DFT results

| Formula | Symmetry | Method | Remark | Result |
|---|---|---|---|---|
| VNb2C (vanadium niobium carbide) | P63/mmc | MS2 | not the ground state | electronic DOS in a window of about ±0.2 eV centered on the Fermi energy 0.626 states/eV per atom; spin polarization around the Fermi energy 27.60 %; maximum spin magnetic moment on a single atom 1.543 Bohr magnetons |
| GaB3P4 | P-43m | r2SCAN+D3(BJ) | - | hole effective mass (harmonic mean over directions) 0.241 mₑ; ΔH_mix relative to BP (F-43m) and GaP (F-43m) 236.5 meV atom⁻¹ |
| Si3HfCN3 | P4mm | PBEsol | - | electronic DOS in a window of about ±0.2 eV centered on the Fermi energy 0.243 states/eV per atom |
| rock salt sodium chloride | - | revTPSS | - | effective mass of electrons 0.40 mₑ |